When KTmZrSe4 (P-1) is calculated with r2SCAN+rVV10, the minimum anti-site pair energy is 0.09 eV.
When CsDyTe4 (P4/nbm) (elements: metals) is calculated with r2SCAN+rVV10 (remark: another defect is cheaper), the minimum anti-site pair energy is 3.07 eV.
When ordered inverse spinel magnesium indium oxide (P4₁22, No. 91) (elements: metals) is calculated with r²SCAN, the minimum anti-site pair energy is 0.27 eV.
We ran r²SCAN on PrNi₉Si₂ (I4₁/amd, No. 141) (elements: metals) and found that its minimum anti-site pair energy is 0.98 eV.